DFT results

According to DFT (PBEsol), silicon carbide (space group P3m1, No. 156) has a calculated minimum direct energy gap of 2.755 eV. In experiments on SiC (cubic, F-43m), the smallest direct gap is 6.0 eV (300 K). At the DFT (PBEsol) level, Bi3 Pt2 Sb1 (space group P2_1, No. 4) shows a ρ_calc of 12.82 g/cc, a mean nearest-neighbour (NN) spacing of 2.724 Å, a unit cell dimension a of 6.656 Å, a lattice parameter b of 6.659 Å, a c-axis lattice parameter of 6.660 Å and an angle β between the conventional lattice vectors a and c of 91.49 deg. According to DFT (PBE), As1 Au1 F4 (space group Cmmm, No. 65) (remark: doubtful) has a hole effective mass (harmonic mean over directions) of 0.906 m_e. At the PET-OMAD-S (machine-learned potential) level, Mo1 Se9 W2 (space group Cmmm, No. 65) shows a lowest zone-centre optic mode frequency (negative when imaginary) of -100.7 cm-1. At the PET-OMat-S (machine-learned potential) level, Ir2 Sn2 Tl1 (space group P-3m1, No. 164) shows a bulk modulus of 114 GPa. At the DFT (PBE) level, K3 Rb1 Se1 Te4 (space group Ima2, No. 46) shows a calculated VBM–CBM gap of 0.95 eV. According to DFT (PBEsol), Sn2AlTaO6 (space group P4/mmm) has a ΔEf of -2.27 eV atom⁻¹. According to DFT (PBE), Cs2 Ge3 O9 Ti1 (space group P6_3/m, No. 176) ((0001)-plane biaxial strain: +1.5%, cell clamped out of plane) has a mean nearest-neighbour (NN) spacing of 1.977 Å, a shortest bond length from O to its first coordination sphere of 1.746 Å and a maximum first-shell bond length around oxygen of 1.827 Å.